r2SCAN meta-GGA run on NbTaCN in P3m1, no. 156, neutral point defect V_Nb (site 3 of 3), 48-atom cell, chemical potentials of the pure elements finished: formation energy E_f = 3.73 eV
r2SCAN meta-GGA run on Rb4CsI5 in R-3m, no. 166, point defect Ba_Rb (site 2 of 2), 1/12 substitution finished: substitutional energy = 0.93 eV
mBEEF run on SnCdYb(10-10) slab in P-62m, no. 189, 19.4 Å slab (remark: doubtful) finished: DOS near EF (about ±0.2 eV) = 0.289 states/eV per atom
DFT (PBEsol) run on TiInCu3Se4 in P-43m, no. 215 finished: double refraction (ne − no) = 0.000
LAK run on PdW3 in Pm-3n, no. 223 finished: volume per atom = 15.9 Å^3/atom
r²SCAN+rVV10 run on WCrFeAl in F-43m, Si substituting for Al, 1 in 8 (remark: doubtful: the cells may be in different spin or electronic states, so their differences needn't come from the stated change) finished: DOS near EF (about ±0.4 eV) = 0.694 states/eV per atom, degree of spin polarisation around EF = -73.51 %, maximum site-projected spin moment = 1.126 μB
HSE06 hybrid DFT run on Ti2C (dititanium carbide), (100) slab, ~10 Å thick finished: work function φ = 2.49 eV
DFT (PBEsol) run on CuAuBa2(010) slab in Amm2, no. 38, 11.3 Å slab finished: work function φ = 2.83 eV
GW (G0W0 from r²SCAN) run on Zn2SnO4 (dizinc stannate) in Cmmm, no. 65, (110) slab, 14.4 Å slab finished: calculated Eg (direct) = 3.491 eV
SevenNet-0 (machine-learned potential) run on Ag3CuZn4 in R-3m, no. 166 finished: shear sound speed (polycrystalline) = 1.166 km s⁻¹, elastic Debye temperature θD = 157.7 K
DFT (PBEsol) run on lacunar spinel AlMo4S8 in F-43m, no. 216, point defect Ti_Mo, 1/8 substitution finished: DOS near EF (about ±0.4 eV) = 0.481 states/eV per atom, degree of spin polarisation around EF = 2.91 %, net magnetic moment of the simulation cell (spin only) = 0.774 μB, maximum site-projected spin moment = 0.212 μB
PET-OMat-S (machine-learned potential) run on Zn4Au3PdSr4 in Pm, no. 6 finished: shear sound speed (polycrystalline) = 1.519 km s⁻¹, elastic Debye temperature θD = 175.8 K
r2SCAN meta-GGA run on Mo5W3 in Im-3m, no. 229, point defect Fe_Mo (next to 8 Mo), 1/20 substitution (remark: doubtful) finished: net magnetic moment of the simulation cell (spin only) = 3.268 μB
optB88-vdW run on ZnRh3Sr2 in R-3m, no. 166, neutral point defect V_Rh, supercell size: 24 atoms finished: DOS near EF (about ±0.4 eV) = 0.814 states/eV per atom
DFT (PBEsol) run on Rh3MnSc2 in Cmmm, no. 65 finished: DOS near EF (about ±0.2 eV) = 0.345 states/eV per atom, degree of spin polarisation around EF = 31.19 %, polycrystalline shear modulus in the Voigt-Reuss-Hill approximation = 67.68 GPa, Young's modulus (Voigt–Reuss–Hill average) = 178.7 GPa, maximum site-projected spin moment = 3.768 μB, polycrystalline Poisson's ratio ν (Hill average) = 0.320
HISS run on TaMn4Rh in F-43m (remark: doubtful: the average over energy may be far from the value at the Fermi level itself, and can even change the other way) finished: DOS near EF (about ±0.4 eV) = 0.749 states/eV per atom
DFT (PBEsol) run on Ru4Ca3Ge4 in I-43m, no. 217, point defect Ga_Ge, 1/12 substitution finished: DOS near EF (about ±0.4 eV) = 0.551 states/eV per atom
PBEsol+DMFT run on GaCo3Fe2 in C2/m, no. 12 finished: largest local d moment surviving at long times in the paramagnet = 2.255 μB, largest instantaneous d-electron local moment = 2.578 μB
DFT-LDA run on wolframite-type ScNbO4 in P2/c, (110) surface, 3.7 Å film finished: IP = 7.39 eV
SG4 run on Cu5Ge in R32, no. 155 finished: DOS near EF (about ±0.4 eV) = 0.276 states/eV per atom
r2SCAN meta-GGA run on Mg2B in P-3m1, Ga substituting for B, 1 in 18 finished: DOS near EF (about ±0.4 eV) = 0.291 states/eV per atom
DFT (PBEsol) run on Mo2W3V3 in Immm, no. 71 finished: DOS near EF (about ±0.2 eV) = 0.543 states/eV per atom
HSE12s run on AgZr3 in Pm-3n, no. 223, point defect Pd_Ag, 25% Pd doping finished: DOS near EF (about ±0.4 eV) = 0.904 states/eV per atom
r2SCAN meta-GGA run on La3Li4SbO8 in I4mm, no. 107 finished: formation energy = -2.63 eV atom⁻¹
HSE06+D3 run on CaOCl in C2/m, no. 12, 2D slab, 3 ML (remark: doubtful) finished: effective mass of electrons = 0.81 m₀
HSE12s run on AlZn5Cu6(010) slab in Cmmm, no. 65, 18.9 Å slab finished: DOS near EF (about ±0.2 eV) = 0.222 states/eV per atom
DFT-LDA run on Be2Ge2PAs3 in C2, no. 5 finished: effective mass of electrons = 0.30 m₀
HSE06 hybrid DFT run on BaZnCr2O8 in R-3 finished: length of lattice vector a = 5.055 Å, c-axis lattice parameter = 22.23 Å
r2SCAN meta-GGA run on Al3VZr2 in R-3m, no. 166, neutral point defect v_Zr, 24-atom cell, chemical potentials of the pure elements (remark: doubtful) finished: formation energy E_f = 2.63 eV
HSE06 hybrid DFT run on Sc4Sb3S in Cmmm, no. 65 finished: DOS near EF (about ±0.4 eV) = 0.271 states/eV per atom, polycrystalline shear modulus in the Voigt-Reuss-Hill approximation = 47.47 GPa, Young's modulus (Voigt–Reuss–Hill average) = 118.1 GPa, polycrystalline Poisson's ratio ν (Hill average) = 0.244, polycrystalline longitudinal sound velocity = 5.221 km s⁻¹, shear sound speed (polycrystalline) = 3.039 km s⁻¹
r2SCAN meta-GGA run on Y6Ge2BiTe3 in C2/m, neutral Bi-on-Ge antisite, 36-atom cell, from the pure elements finished: formation energy E_f = 0.25 eV
DFT-LDA run on Ag2Zn2AlGaTe6 in P1 (remark: doubtful: the gap is so narrow that the bands may be crossed or inverted) finished: calculated energy gap = 0.10 eV